## Cs1 Sb1 Zn1 (space group P6$_3$/mmc)
HSE results
computed band gap: 1.12 eV

## Cl7 In1 Pd1 (space group C222), (111) slab
r2SCAN+rVV10 results
surface energy: 0.21 J/m2

## Ba1 La1 Na3 O4 (space group P2$_1$/m)
r²SCAN results
density: 4.39 g/cm³
energy above competing phases: 67 meV/atom
cohesive energy: 4.57 eV/atom

## ordered AgI$_{0.25}$Br$_{0.75}$ (space group Pm-3m)
r2SCAN+rVV10 results
formation energy: -0.39 eV/atom

## LiGaSe2 (space group Pna21)
r²SCAN results
electronic permittivity by r2SCAN: 5.30

## post-perovskite NaZnF3 (space group Cmcm)
r²SCAN results
computed band gap: 5.00 eV

## Hf2 Se1 (space group P-3m1), (01-11) slab
r2SCAN+rVV10 results
work function: 3.73 eV

## strontium in Ga$_{30}$In$_6$N$_{36}$
HSE06 with charge correction, and PBE+U band edges corrected to HSE06 results
level above the valence edge: 0.9406 eV
luminescence energy: 1.13 eV

## Cs2 I6 Th1 (space group Fm-3m)
HSE results
computed least direct gap: 3.83 eV

## Au2 O1 Zr5 (space group I4/mmm)
r²SCAN results
density: 9.60 g/cm³
energy above competing phases: 27 meV/atom
cohesive energy: 5.82 eV/atom
states at Fermi level: 0.59 per eV per atom

## Ba2 Cl2 S4 W1 (space group C2)
r2SCAN+rVV10 results
magnetic moment: 0.00 μB/atom

## neutral OV center in 3C-SiC with Sn at the cap site under (+1.6, +1.2, −1.2)% strain
r2SCAN with broken-symmetry determinants results
zero-spin state above the triplet: 0.14 eV

## Ag1 F6 Li1 (space group R-3)
r²SCAN results
electronic permittivity by r2SCAN: 3.56

## Au1 P1 S4 (space group C2)
optB86b-vdW results
computed excess of a free layer's least direct gap over its band gap: 0.25 eV
depth of a free layer's highest filled level below the vacuum's: 6.26 eV
step in the vacuum level across a free layer: 0.00 eV
computed excess of a free layer's band gap over the crystal's: 0.44 eV
net moment of a free layer: 0 μB per nm²

## Hg1 O4 S1 (space group Pmn2$_1$)
r2SCAN+rVV10 results
formation energy: -1.19 eV/atom
lab value: formation enthalpy = -707.5 kJ/mol (298 K)

## Ca1 F6 Pt1 (space group R-3)
an optimally tuned hybrid with spin-orbit coupling results
computed band gap: 7.64 eV